DFT results

ZrAl2PbO6 in P4/mmm by MACE-MPA-0 (machine-learned potential) -> shear modulus (Hill average) 111.2 GPa, Young's modulus (Hill average) 274.1 GPa, elastic constant C11 297.2 GPa, elastic constant C12 133.1 GPa, elastic constant C13 103.2 GPa, elastic constant C33 270.8 GPa
Ta2Nb2AsBi3 in C2 by DFT (LDA) -> lattice constant a 5.218 Å, lattice constant b 12.20 Å, lattice constant c 5.206 Å, density 12.52 g/cm³, mean distance to the nearest neighbour 2.710 Å, β of the conventional cell 90.02 °